1. In2Cu2BiSb (space group P-4m2): hybrid DFT (HSE06) calculated bandgap 0.00 eV
2. Mn3Co4Ga (space group Cmmm): MACE-MPA-0 (machine-learned potential) relative energy E_rel (reference: P4/mmm ordering) 16.03 meV per atom
3. HfSi5N8 (space group I-4): vdW-DF3-opt2 ΔHf -1.15 eV per atom
4. ordered RbTe0.75Se0.25 (space group Pm): PET-OMAD-S+D3(BJ) (machine-learned potential) atomic volume 33.2 Å3/atom
5. C7H7Cl2CuN7 (space group P-1), under 3 GPa pressure: PBEsol+SOC magnetization M 0.04 μB/atom
6. H2TeNF5 (space group P2_1), under 1.5 GPa pressure: rev-vdW-DF2 harmonic mean of the directional hole effective masses 4.170 m_e
7. Rh2AgCu3 (space group P4/mmm): PET-OMat-S (machine-learned potential) modulus of rigidity (Hill average) 48.61 GPa, Hill-averaged Young's modulus 131.8 GPa, C11 211.6 GPa, C12 112.0 GPa, C13 139.7 GPa, C33 165.1 GPa
8. PbSn4ZnSe6 (space group P2/m): optB88-vdW atomic volume 27.7 Å3/atom
9. As4Te5 (space group P2_1/m), under 1.5 GPa pressure: r²SCAN+D3(BJ) calculated bandgap 0.57 eV
10. TiRh (space group P4/mmm): DFT (LDA) average DOS within approximately ±0.2 eV of the Fermi level 1.304 states/eV per atom, average vF 3.523 10⁵ m/s
11. LaYAl2O6 (space group R32): DFT (r2SCAN) (remark: doubtful) harmonic mean of the directional hole effective masses 1.040 m_e
12. ordered GeSe0.8Te0.2 (space group I4/mmm): DFT-PBEsol ΔHf -0.19 eV per atom